Simulation summary

* c-indium sesquioxide, fluorine in an interstitial position next to a substitutional nitrogen impurity at the oxygen site, charge -1, spin 1/2, about C1 symmetry, nucleus: In with 5 O at 2.14 to 2.29 Å and 1 N at 2.18 Å, 2.18 Å from the atom with the most spin: DD-PBE0 on HSE06 geometries (remark: a lower, rearranged state exists; the isotropic part lacks core polarization) Fermi contact hyperfine parameter a of ¹¹⁵In -161 MHz, axial component of the ¹¹⁵In hyperfine tensor, (A∥ − a_iso)/2 -3.37 MHz